DFT results

* intermetallic TaNb6In (space group Pm-3, #200): PBEsol bulk elastic modulus 179 GPa
* Zn2BC2 (space group I4/mmm, #139): HSE06 bulk elastic modulus 134 GPa